Simulation summary

zinc blende gallium monoarsenide [F-43m, no. 216], As vacancy complexed with a Ga-on-As antisite defect (V_{As}–Ga_{As}), charge 0, spin 1/2, about C1 symmetry, nucleus: Ga with 1 Ga at 2.41 Å and 3 As at 2.45 to 2.50 Å, 2.41 Å from the atom with the most spin; PBEsol on HSE06 geometries (remark: rough, as it's sensitive to the k-mesh; the isotropic part lacks core polarization); isotropic hf interaction constant a of ⁶⁹Ga: 31.7 MHz; axial hyperfine coupling constant b of ⁶⁹Ga (with A∥ = a + 2b): 3.22 MHz
gas-phase dissociative electron attachment e⁻ + In(NH2)(NHtBu)2 → In(NHtBu)2⁻ + NH2; ωB97M-V//ωB97X-D3(BJ) (remark: not checked against measurements); thermochemical reaction threshold ΔE(0 K): 1.12 eV
adsorbate-free Al(111) surface, ordered monolayer of the carboxylic acid C5H10O2 (R-COOH → RCOO* + ½ H2, R = butyl), grafting density 4.84 molecules/nm², 1 per simulation cell; r2SCAN+rVV10 on rev-vdW-DF2 geometries (remark: not checked against measurements; a thicker slab binds a little more weakly); monolayer formation energy per molecule from the uncoated substrate and the vapor (negative values favorable): -2.04 eV
β-gallia [C2/m, no. 12], O vacancy complexed with Be incorporated on the Ga sublattice (V_{O}–Be_{Ga}), Ga site with 6 O neighbours at a mean 2.00 Å and O site with 3 Ga neighbours at a mean 1.87 Å, magnetic moment 1 μ_B at q = 0 and 0 μ_B at q = -1, metastable configuration at q = 0; HISS + one-dimensional multiphonon theory with HSE06 coupling (remark: one charge is never the lowest (negative U); the host also self-traps holes; other routes probably dominate; such values missed their lab check badly, and real capture can be far faster); direct MPE hole capture cross section at room temperature (initial charge -1): 1.2e-19 cm²